## α-cristobalite SiO₂(101) surface with 4.9 single silanol groups per nm², band of the bend of CH bonded to two C and Ir (mixed with the Si-O stretch of OH bonded to Si; the 3rd highest in wavenumber of 5 such; one mode per cell) at the reacting site after the step O-H* + Ir(MeCp)(chd) → O-Ir(chd)* + MeCpH (chd = 1,3-cyclohexadiene), cell area 1.6 nm²
rev-vdW-DF2 results
remark: such values missed their lab check in r2SCAN+rVV10; the product may have lower forms
harmonic wavenumber: 952 cm-1

## bilayer GaTe (GaSe type), antiparallel, AbbA BaaB, stacking order: bottom → top, anions: uppercase
optB86b-vdW results
remark: not checked against measurements; sensitive to the choice of valence shells
interlayer spacing between the facing atomic planes: 3.456 Å

## O/W(110) at a coverage of 4.7 atoms/nm², recoil ejection of WO2 from the surface, WO₂ with its shared ligands kicked outward normal to the surface, its W bonded to 10 surface W atoms and its O atoms making 4 bonds to surface W, W 1.15 Å under the uppermost atom, 0.85 nm², 0 K, one run at 14.04 eV recoil, fragment being the kicked atoms carrying any ligands that held on, minus any that split away
r²SCAN molecular dynamics results
rise of the departing fragment (at 197.74 fs): 3.52 Å
rise of the departing fragment (at 239.72 fs): 4.03 Å
rise of the departing fragment (at 308.58 fs): 4.82 Å

## HfZrO4 (Pc), Al on Zr's site next to Si on Hf's site, polar orthorhombic phase, Hf and Zr in alternate (001) planes, charge 0, spin 1/2, about C1 symmetry, nucleus: O with 1 Si at 1.79 Å, 1 Zr at 2.50 Å and 1 Hf at 2.74 Å, with the most spin
DD-PBE0 on HSE06 geometries results
remark: a lower, rearranged state exists
isotropic ¹⁷O hyperfine coupling a: -45.4 MHz
axial ¹⁷O hyperfine coupling b (A∥ = a + 2b): -112 MHz
quadrupole coupling eQVzz/h of ¹⁷O: -10.9 MHz
net spin on the atom (in its Voronoi cell): 0.716 electrons

## initially bare Ag(100), after adsorbing 18.1 F per nm², 1.33 nm² cell
r²SCAN+rVV10 results
remark: a rebuilt layer, which a real surface needn't reach; from a provisional projection
mean ICOHP of the intact back bonds to Ag before the modification (surface Ag bonded to 3 F of the added atoms): -0.59 eV
mean ICOHP of the intact back bonds to Ag after the modification (surface Ag bonded to 3 F of the added atoms): -0.61 eV

## wurtzite CdSe (P63mc) with Al on 2.78% of the Cd sites (4.9×10²⁰ cm⁻³), periodic array of neutral dopants, at the undoped r2SCAN+rVV10 lattice, no spin-orbit coupling
r2SCAN results
remark: not checked against measurements
shift of the valence band edge on doping (aligned at the host's cores): -0.040 eV
spectral weight kept by the valence band edge: 93 %
share of the valence band edge on Al: 0.1 %
shift of the conduction band edge on doping (aligned at the host's cores): -0.063 eV
spectral weight kept by the conduction band edge: 99 %
share of the conduction band edge on Al: 1.4 %

## OH/NH-terminated β-Si₃N₄(0001) (6.0 OH/nm², 6.0 NH/nm²), etch step (*N)Si(OH)3 + H2O(g) → *NH + Si(OH)4(g) (H2O breaking the last Si-N back bond, with a neighbouring group of the surface as the proton's relay; once the site has reacted with 2 H2O), 1.50 nm² surface cell
transition-state theory on HSE06-D3(BJ)//r²SCAN+rVV10 results
remark: r2SCAN+rVV10 missed its lab check on barriers; the reference surface relaxed to a lower form; the surface is metastable, as it has a lower form
log10 of the rate of crossing the barrier in s⁻¹ (from the gas at 1 Torr, per free site, 25 °C): -19.7
log10 of the rate of crossing the barrier in s⁻¹ (from the gas at 1 Torr, per free site, 250 °C): -11.1
log10 of the rate of crossing the barrier in s⁻¹ (from the gas at 1 Torr, per free site, 600 °C): -6.4
log10 of the rate constant of crossing the barrier in s⁻¹ (from the adsorbed state, 25 °C): -18.2
log10 of the rate constant of crossing the barrier in s⁻¹ (from the adsorbed state, 250 °C): -5.5
log10 of the rate constant of crossing the barrier in s⁻¹ (from the adsorbed state, 600 °C): 1.2

## bilayer of PtSSe (Se-Pt-S from the bottom) on H-MoTe2 in AbA AcB stacking, stacking written from the bottom layer up, anion sites capitalized, lattice mismatch fully accommodated by strain
HSE06-D3(BJ) on r²SCAN+rVV10 geometries results
remark: not checked against measurements; sensitive to the layer spacing, which this method didn't relax
energy relative to AbA BaC stacking: 160.62 meV per unit cell